DFT results

compound & space group & method & compression modulus [GPa] & expt. \\
\hline
Li2HoYTe4 & P-3m1 & r²SCAN+rVV10 & 36 & - \\
Be$_{2}$Al$_{3}$As$_{3}$Te$_{2}$ & Imm2, no. 44 & r²SCAN & 67 & - \\
Ni$_{2}$Cu$_{2}$Zn$_{3}$Ge & P4/mmm, no. 123 & r²SCAN+rVV10 & 155 & - \\
MnRhGe & Pnma, no. 62 & r²SCAN & 134 & - \\
Sc3CrC3 & Cmcm & r²SCAN & 150 & - \\
ZnWO$_{4}$ & Cmcm, no. 63 & r²SCAN+U & 67 & ZnWO4 (wolframite, P2/c): bulk modulus = 145 GPa \\
Li24CuZn7P4 & P3m1 & PBEsol & 42 & - \\
ThHfPd$_{6}$ & P6$_{3}$/mmc, no. 194 & r²SCAN & 170 & - \\
MnInO(BO$_{3}$) & Pnma, no. 62 & r²SCAN+U & 141 & - \\
MnBrCl & Pmmn & r²SCAN+rVV10 & 18 & - \\
Ca3Cd(O2)4 & P2 & r²SCAN & 106 & - \\
Cu$_{2}$Sc$_{2}$O$_{5}$ & Pna2$_{1}$, no. 33 & r²SCAN+U+rVV10 & 158 & - \\
CsIr4Ge3 & P4/mmm & r²SCAN+rVV10 & 65 & - \\
PmCd2F7 & P-1 & r²SCAN+rVV10 & 118 & - \\
BaSr$_{8}$Mo$_{3}$O$_{18}$ & P1, no. 1 & r²SCAN & 100 & - \\
SiN & Pnnm, no. 58 & r²SCAN & 169 & - \\
Ca$_{16}$Hf$_{15}$TeO$_{48}$ & P-1, no. 2 & PBEsol & 163 & - \\
eulytite (Bi$_{4}$Si$_{3}$O$_{12}$) & - & r²SCAN & 65 & - \\
TaCoB & Pnma, no. 62 & r²SCAN & 292 & - \\
Y$_{3}$BiO$_{6}$ & Ia-3, no. 206 & r²SCAN & 143 & - \\
YFe$_{11}$Si & Imm2, no. 44 & r²SCAN & 129 & - \\
UZr2C3 & C2/m & r²SCAN & 224 & - \\
Zn2Sb6Te4Se5S2 & P-3m1 & r²SCAN+rVV10 & 36 & - \\
ZrOsIrAl & F-43m, no. 216 & r²SCAN & 233 & - \\